| Crystal | Symmetry | Functional | Result |
|---|---|---|---|
| BaLa2Cu2O6 | I4/mmm | r²SCAN | formation energy per atom -2.49 eV/atom |
| LiAlW<sub>2</sub>O<sub>8</sub> | P2 | r²SCAN | theoretical density 7.17 g/cm3; energy of cohesion 6.21 eV/atom |
| Li4CoCu7Si4 | P-43m | r²SCAN | theoretical density 5.84 g/cm3; formation energy ΔE<sub>cp</sub> relative to the most competing phases 34 meV per atom; energy of cohesion 3.77 eV/atom; electronic density of states at the Fermi level N(E<sub>F</sub>) 0.21 per eV per atom |
| LiAcTc<sub>2</sub>O<sub>6</sub> | R-3 | r²SCAN | theoretical density 7.27 g/cm3; formation energy ΔE<sub>cp</sub> relative to the most competing phases 43 meV per atom; energy of cohesion 5.74 eV/atom |
| La<sub>2</sub>Mo<sub>5</sub>O<sub>2</sub>N<sub>7</sub> | P4/mmm | r²SCAN | formation energy per atom -1.24 eV/atom |
| NiFeCl<sub>4</sub> | Imma | GGA-PBE | magnetization M 1.00 Bohr magnetons per atom |
| LuNbO<sub>4</sub> | P4/nbm | r2SCAN+U | magnetization M 0.00 Bohr magnetons per atom |
| Sc<sub>2</sub>Si<sub>2</sub>B | Cmmm | r²SCAN | magnetization M 0.00 Bohr magnetons per atom |
| Rb<sub>3</sub>As<sub>2</sub>I<sub>9</sub> | P-3m1 | r2SCAN+rVV10 | theoretical density 4.55 g/cm3; formation energy ΔE<sub>cp</sub> relative to the most competing phases 8 meV per atom; energy of cohesion 2.41 eV/atom |
| ZrTiO4 | Pnc2 | r²SCAN | V/N 11.3 Å^3/atom |
| Gd2Yb5O8 | Cmmm | r²SCAN | theoretical density 9.81 g/cm3; formation energy ΔE<sub>cp</sub> relative to the most competing phases 97 meV per atom; energy of cohesion 5.99 eV/atom; electronic density of states at the Fermi level N(E<sub>F</sub>) 0.25 per eV per atom |
| Fe<sub>3</sub>VO<sub>6</sub> | Pna2<sub>1</sub> | r2SCAN+U | theoretical density 4.87 g/cm3; formation energy ΔE<sub>cp</sub> relative to the most competing phases 67 meV per atom |